Simulation summary

MnSn₂SbSe₅ in Cmc2₁, No. 36
functional: r²SCAN+rVV10
conduction-band density-of-states effective mass: 0.63 m_0
conduction-band effective DOS at 300 K: 1.3e+19 per cm³
energy of the next same-spin conduction band above the lowest conduction band: 0.31 eV
effective mass of a hole (m*h): 2.3 m_0
DOS effective mass m*_DOS (holes): 5.5 m_0
valence band effective density of states Nv at 300 K: 3.2e+20 per cm³

TaPd₆Cu₅ in Cmmm, No. 65
functional: r²SCAN
mean Bader atomic volume of tantalum: 12.4 Å^3
mean Bader atomic volume of palladium: 15.9 Å^3
mean Bader atomic volume of copper: 11.4 Å^3